Simulation summary

We ran DFT-r2SCAN on Al2CTe (space group I-42d) and found that its theoretical least direct gap is 1.08 eV.

When a neutral vacancy on the Bi sublattice in BiK2TeS (space group P-1) (bismuth chemical potential at its upper limit) is calculated with r2SCAN+rVV10, the formation energy is 1.41 eV.

We ran DFT-r2SCAN on a (111)-oriented In3Ni8MgN2 surface (space group P2/m) (ISPIN = 1) and found that its surface energy is 1.36 J/m2.

When a (10-12)-oriented LaLi3N2 surface (space group P-3m1) is calculated with DFT-r2SCAN, the surface energy is 0.32 J/m2.